Simulation summary

compound & case & method & remark & breaking Ir-C bond distance at the TS [angstrom] & magnitude of the imaginary frequency at the transition state in the rigid-slab approximation [1/cm] & net Bader charge of the adsorbate at the transition state [e] & zero-point energy contribution to the forward activation barrier [eV] \\
\hline
Ir(hfac)(CO)$_2$(ads) → Ir(hfac)(CO)(ads) + CO(ads) on Ir(111) bearing 11.2 Al atoms per square nanometre & 1.61 nm² cell, hfac: hexafluoroacetylacetonate & rev-vdW-DF2 & the surface itself rearranges; the search may have missed a lower arrangement of the layer & 2.55 & 137 & -4.50 & -0.03 \\